Within r2SCAN meta-GGA, Na$_3$Li$_2$AgCl$_6$ (space group C2/m, no. 12) is found to have a ΔH$_f$ of -1.83 eV atom⁻¹.

Within r2SCAN meta-GGA, Sr$_4$NiZn$_3$ (space group Pmm2, no. 25) is found to have a ΔH$_f$ of -0.14 eV atom⁻¹.

Within r²SCAN+rVV10, Li$_2$NpPuBr$_8$ (space group P-1, no. 2) is found to have a ΔH$_f$ of -1.80 eV atom⁻¹.

Within r2SCAN meta-GGA, LaMg$_2$Co (space group Cmcm, no. 63) is found to have a ΔH$_f$ of -0.01 eV atom⁻¹.